Simulation summary

DFT (r2SCAN) gives the fluorine–indium complex (FN–InGa) in hexagonal gallium mononitride a trap level E<sub>t</sub> − E<sub>v</sub> (2+/0) of 1.77 eV.